Task: estimate the DFT-HSE06 result for MgGaAlSe2STe (P1).
Answer: calculated direct band gap 2.944 eV and hole conductivity effective mass (directional harmonic mean) 1.041 mₑ

Task: estimate the RPA@r²SCAN result for RuCuAl4 (C2/m).
Answer: ΔHf -0.36 eV atom⁻¹

Q: What does r²SCAN+D3(BJ) give for HfSn4Se10 (P-3m1) (-1.5% (0001) biaxial strain)?
A: The hole conductivity effective mass (directional harmonic mean) is 0.304 mₑ, the energy relative to the unstrained structure is 5.323 meV/atom and the average in-plane normal stress (+ tensile, − compressive) is -2.179 GPa.

Task: estimate the optB88-vdW result for LaAgO3 (Ama2) (remark: doubtful).
Answer: electron effective mass m* 2.57 mₑ